First-principles data

Calculations on the gas-phase dissociative electron attachment e⁻ + Ru(MeCp) → Ru⁻ + MeCp with CCSD(T)//ωB97X-D3(BJ) (remark: not checked against measurements; some of this molecule's thresholds have a large triples correction; an atom's spin-orbit lowering may be too small) yield a thermodynamic threshold (T = 0 K) of 2.37 eV.
Calculations on the reaction TaF5(CO)(g) + e⁻ → TaF4(CO)⁺(g) + F⁻(g) + e⁻ with B2GP-PLYP-D3(BJ)//ωB97X-D3(BJ) (remark: not checked against measurements) yield a thermodynamic threshold (T = 0 K) of 9.85 eV.
Calculations on the gas-phase dissociative electron attachment e⁻ + AgCl(CNMe) → AgCl + CNMe⁻ (as loosely held pieces) (CNMe: methyl isocyanide) with r2SCAN-D4//ωB97X-D3(BJ) (remark: not checked against measurements) yield a thermodynamic threshold (T = 0 K) of 1.96 eV.
With PBE0-D3(BJ)//ωB97X-D3(BJ), we obtain for electron-impact cracking of GaCl(OH) gas to Ga(OH)⁺ + Cl + 2e⁻ (remark: not checked against measurements) a thermodynamic threshold (T = 0 K) of 11.72 eV.
Calculations on the gas-phase ion-pair formation e⁻ + P(O)H2 → P(O)H⁺ + H⁻ + e⁻ with ωB97M-V//ωB97X-D3(BJ) (remark: not checked against measurements) yield a thermodynamic threshold (T = 0 K) of 11.52 eV.
Calculations on the BI2⁻ + H dissociation channel of electron attachment to an isolated BHI2 molecule with ωB97M-V//ωB97X-D3(BJ) (remark: not checked against measurements) yield a thermodynamic threshold (T = 0 K) of 2.42 eV.
With B2GP-PLYP-D3(BJ)//ωB97X-D3(BJ), we obtain for the gas-phase dissociative electron attachment e⁻ + AlBr3(NCMe) → AlBr2(NCMe) + Br⁻ (NCMe: acetonitrile) (remark: not checked against measurements) a thermodynamic threshold (T = 0 K) of 1.30 eV.
With r2SCAN-D4//ωB97X-D3(BJ), we obtain for the gas-phase dissociative electron attachment e⁻ + GaMeCl2 → GaMeCl + Cl⁻ (remark: not checked against measurements) a thermodynamic threshold (T = 0 K) of 0.77 eV.
Calculations on the WCl⁻ + Cl dissociation channel of electron attachment to an isolated WCl2 molecule with ωB97M-V//ωB97X-D3(BJ) (remark: not checked against measurements; a ground state's spin is unsure) yield a thermodynamic threshold (T = 0 K) of 2.87 eV.
With PBE0-D3(BJ)//ωB97X-D3(BJ), we obtain for electron-impact cracking of VO2Br gas to VOBr⁺ + O + 2e⁻ (remark: not checked against measurements) a thermodynamic threshold (T = 0 K) of 13.74 eV.
With ωB97M-V//ωB97X-D3(BJ), we obtain for the gas-phase dissociative electron attachment e⁻ + TiCl4(OH2) → TiCl3(OH2)⁻ + Cl (remark: not checked against measurements; far from the other functionals) a thermodynamic threshold (T = 0 K) of 1.15 eV.
Calculations on the gas-phase ion-pair formation e⁻ + MoO3 → MoO2⁺ + O⁻ + e⁻ with ωB97M-V//ωB97X-D3(BJ) (remark: not checked against measurements) yield a thermodynamic threshold (T = 0 K) of 12.86 eV.
With PBE0-D3(BJ)//ωB97X-D3(BJ), we obtain for the gas-phase dissociative ionization e⁻ + Si(CH2SiMe3)Cl3 → Si(CH2SiMe3)Cl2⁺ + Cl + 2 e⁻ (remark: not checked against measurements) a thermodynamic threshold (T = 0 K) of 11.39 eV.
Calculations on the gas-phase dissociative ionization e⁻ + ZnMe(iPr) → ZnMe⁺ + iPr + 2 e⁻ with PBE0-D3(BJ)//ωB97X-D3(BJ) (remark: not checked against measurements) yield a thermodynamic threshold (T = 0 K) of 9.80 eV.
Calculations on the gas-phase dissociative electron attachment e⁻ + Se(OMe) → Se⁻ + OCH3 with r2SCAN-D4//ωB97X-D3(BJ) (remark: not checked against measurements) yield a thermodynamic threshold (T = 0 K) of 0.27 eV.
With r2SCAN-D4//ωB97X-D3(BJ), we obtain for the gas-phase dissociative electron attachment e⁻ + SiMe3(StBu) → SiMe3 + StBu⁻ (remark: not checked against measurements) a thermodynamic threshold (T = 0 K) of 1.68 eV.
Calculations on the gas-phase ion-pair formation e⁻ + BCl2(OtBu) → BCl2⁻ + OtBu⁺ (rearranged) + e⁻ with B2GP-PLYP-D3(BJ)//ωB97X-D3(BJ) (remark: not checked against measurements) yield a thermodynamic threshold (T = 0 K) of 10.42 eV.
With PBE0-D3(BJ)//ωB97X-D3(BJ), we obtain for the reaction MoBr2(CO)(g) + e⁻ → MoBr(CO)⁺(g) + Br⁻(g) + e⁻ (remark: not checked against measurements) a thermodynamic threshold (T = 0 K) of 7.73 eV.
With PBE0-D3(BJ)//ωB97X-D3(BJ), we obtain for the gas-phase ion-pair formation e⁻ + Ru(EtCp)(dmpd) → Ru(dmpd)⁺ + EtCp⁻ + e⁻ (dmpd: 2,4-dimethylpentadienyl) (remark: not checked against measurements) a thermodynamic threshold (T = 0 K) of 9.20 eV.
Calculations on the electron-induced cleavage of a free Ru(CO)4(N2) molecule into neutral Ru(CO)3(N2), the CO⁺ fragment ion and 2 outgoing electrons with r2SCAN-D4//ωB97X-D3(BJ) (remark: not checked against measurements) yield a thermodynamic threshold (T = 0 K) of 15.15 eV.
With r2SCAN-D4//ωB97X-D3(BJ), we obtain for the gas-phase dissociative electron attachment e⁻ + RhCp(C2Me2)(CO) → RhCp(CO)⁻ + MeC≡CMe (C2Me2: 2-butyne) (remark: not checked against measurements) a thermodynamic threshold (T = 0 K) of 0.42 eV.
Calculations on the gas-phase dissociative electron attachment e⁻ + AsI3 → AsI2 + I⁻ with CCSD(T)//ωB97X-D3(BJ) (remark: not checked against measurements) yield a thermodynamic threshold (T = 0 K) of -1.15 eV.
Calculations on the gas-phase dissociative ionization e⁻ + GeMeBr2 → GeMeBr + Br⁺ + 2 e⁻ with CCSD(T)//ωB97X-D3(BJ) (remark: not checked against measurements) yield a thermodynamic threshold (T = 0 K) of 13.67 eV.
With ωB97M-V//ωB97X-D3(BJ), we obtain for the gas-phase dissociative ionization e⁻ + LiCp → Li + Cp⁺ + 2 e⁻ (remark: not checked against measurements) a thermodynamic threshold (T = 0 K) of 12.02 eV.
With B2GP-PLYP-D3(BJ)//ωB97X-D3(BJ), we obtain for the gas-phase EI fragmentation pathway AlH(NH2)2 + e⁻ → Al(NH2)2 + H⁺ + 2e⁻ (remark: not checked against measurements) a thermodynamic threshold (T = 0 K) of 17.22 eV.
Calculations on the gas-phase dissociative electron attachment e⁻ + CH3CF=CH2 → CH2=CF + CH3⁻ (parent molecule: 2-fluoropropene) with PBE0-D3(BJ)//ωB97X-D3(BJ) (remark: not checked against measurements) yield a thermodynamic threshold (T = 0 K) of 4.52 eV.
Calculations on the reaction PH2(g) + e⁻ → PH⁺(g) + H⁻(g) + e⁻ with B2GP-PLYP-D3(BJ)//ωB97X-D3(BJ) (remark: not checked against measurements) yield a thermodynamic threshold (T = 0 K) of 12.74 eV.
Calculations on electron-impact cracking of ZrCl2Br gas to ZrCl2⁺ + Br + 2e⁻ with PBE0-D3(BJ)//ωB97X-D3(BJ) (remark: not checked against measurements) yield a thermodynamic threshold (T = 0 K) of 11.78 eV.
Calculations on the GaFI⁻ + F dissociation channel of electron attachment to an isolated GaF2I molecule with B2GP-PLYP-D3(BJ)//ωB97X-D3(BJ) (remark: not checked against measurements) yield a thermodynamic threshold (T = 0 K) of 2.07 eV.
With CCSD(T)//ωB97X-D3(BJ), we obtain for the reaction RuF2(OH)(g) + e⁻ → RuF(OH)(g) + F⁻(g) (remark: not checked against measurements) a thermodynamic threshold (T = 0 K) of 0.14 eV.
With B2GP-PLYP-D3(BJ)//ωB97X-D3(BJ), we obtain for the reaction Se(SiH3)Cl(g) + e⁻ → Se(SiH3)(g) + Cl⁻(g) (remark: not checked against measurements) a thermodynamic threshold (T = 0 K) of -1.04 eV.
With ωB97M-V//ωB97X-D3(BJ), we obtain for the SF4⁻ + F dissociation channel of electron attachment to an isolated SF5 molecule (remark: not checked against measurements) a thermodynamic threshold (T = 0 K) of 0.10 eV.